DFT results

* WMoSi4 (space group C2/m), (100) surface, 7.8 Å film: DFT (LDA) work function Φ 4.60 eV
* titanium vanadium silicide TiVSi4 (space group Amm2, no. 38), (010) surface plane, slab thickness = 5.2 Å: DFT (r2SCAN) work function Φ 4.55 eV
* Ge2Si4VW2(010) (space group Fmmm, no. 69), slab thickness = 12.0 Å: DFT-PBE work function Φ 4.34 eV
* calcium disilicide, (11-20) slab, slab thickness of about 10 Å: DFT-PBEsol work function Φ 4.00 eV
* Hg-In compound Hg2In (space group I4/mmm, no. 139), (100) surface plane, slab thickness = 9.2 Å: PBE+D3 work function Φ 4.03 eV
* W2MoSi6 (space group C2/m), (100) surface, 7.8 Å film: DFT-PBEsol work function Φ 4.53 eV
* Y2C2IBr, sheet: rev-vdW-DF2 (remark: doubtful) work function Φ 4.37 eV
* FeSb2, (010) film, about 10 Å thick, with P for the outermost Sb: DFT-PBE work function Φ 4.63 eV
* TaC, (110) film, about 8 Å thick: DFT-PBEsol work function Φ 4.21 eV
* As2Hf3S3(10-10) (space group P-62m, no. 189), slab thickness = 18.5 Å: DFT-PBEsol work function Φ 4.34 eV
* CsCl-type MgY(110), slab thickness = 13.4 Å: DFT (LDA) work function Φ 3.92 eV
* GeIrPtSi(010) (space group P2_1/m, no. 11), slab thickness = 5.4 Å: DFT-PBEsol work function Φ 4.79 eV
* GeNiPtSi(100) (space group Pmn2_1, no. 31), slab thickness = 7.1 Å: DFT-PBE work function Φ 4.70 eV
* platinum nickel silicide Pt3NiSi4 (space group P2_1/m, no. 11), (010) surface plane, slab thickness = 3.5 Å: DFT (r2SCAN) work function Φ 4.81 eV
* hafnium titanium nitride HfTi2N3 (space group Immm, no. 71), (001) surface plane, slab thickness = 18.5 Å: RPBE work function Φ 2.85 eV
* AsIIr (space group P3m1, no. 156), atomically thin sheet, 1-layer-thick film: PBE+D3(BJ) (remark: doubtful) work function Φ 4.43 eV
* Ca-Mg compound CaMg2, (10-10) slab, slab thickness of about 11 Å: DFT-PBE work function Φ 3.12 eV
* Ge4SSe3, substitutional arsenic impurity at the sulfur site in a sheet, 1 out of 4: DFT-PBE work function Φ 4.75 eV
* SbAs (space group R3m), (11-20) surface, 4.0 Å film: DFT (LDA) work function Φ 4.63 eV
* TiSnSeS3, sheet: DFT-PBE work function Φ 5.92 eV
* GePd6Si2(10-10) (space group P-62m, no. 189), slab thickness = 11.3 Å: optB88-vdW work function Φ 4.75 eV
* γ''-Ni3Nb (space group I4/mmm), (100) surface, 5.5 Å film: DFT-PBEsol work function Φ 4.54 eV
* CGeSi2(11-20) (space group R3m, no. 160), slab thickness = 8.4 Å: DFT-PBEsol work function Φ 4.44 eV
* HfSeTe (space group P3m1, no. 156), atomically thin sheet, 1-layer-thick film: PBE+D3(BJ) work function Φ 4.78 eV